[LDA] Si3CSn2 (P3m1): elastic constant C33 = 203.5 GPa, elastic constant C44 = 44.86 GPa, Poisson's ratio (Hill average) = 0.262, longitudinal speed of sound in a polycrystal = 5.703 km/s, transverse speed of sound in a polycrystal = 3.240 km/s, elastic Debye temperature = 395.3 K
[PBE] GaAlAsSb (R3m, no. 160): elastic constant C33 = 114.5 GPa, elastic constant C44 = 30.11 GPa
[PBE] SnSiO4 (P-3m1, no. 164): elastic constant C33 = 215.4 GPa, elastic constant C44 = 13.52 GPa, Poisson's ratio (Hill average) = 0.386, longitudinal speed of sound in a polycrystal = 7.050 km/s, transverse speed of sound in a polycrystal = 3.039 km/s, elastic Debye temperature = 363.1 K
[PBE] Sc2GaN3 (P-3m1, no. 164): elastic constant C33 = 409.7 GPa, elastic constant C44 = 86.00 GPa, Poisson's ratio (Hill average) = 0.280, longitudinal speed of sound in a polycrystal = 8.149 km/s, transverse speed of sound in a polycrystal = 4.507 km/s, elastic Debye temperature = 674.5 K
[PBEsol+D3(BJ)] Ga2PAs (P3m1, no. 156): elastic constant C33 = 175.1 GPa, elastic constant C44 = 36.92 GPa, Poisson's ratio (Hill average) = 0.255, Vickers hardness (empirical estimate) = 7.022 GPa, longitudinal speed of sound in a polycrystal = 5.414 km/s, transverse speed of sound in a polycrystal = 3.106 km/s
[PBE+D3(BJ)] ZrSSe (P3m1, no. 156), with the lattice vectors of SnSSe: elastic constant C33 = 38.01 GPa, elastic constant C44 = 8.36 GPa
[PBE] sulfur (P3121, no. 152): elastic constant C33 = 95.60 GPa, elastic constant C44 = 1.19 GPa, Poisson's ratio (Hill average) = 0.257; vs experimental value: S (amorphous, glassy): Poisson's ratio 0.379 (273 K)
[PBE+D3(BJ)] AlBAs2 (P-4m2, no. 115): elastic constant C33 = 186.9 GPa, elastic constant C44 = 75.76 GPa, Poisson's ratio (Hill average) = 0.216, Vickers hardness (empirical estimate) = 9.655 GPa, longitudinal speed of sound in a polycrystal = 6.400 km/s, transverse speed of sound in a polycrystal = 3.851 km/s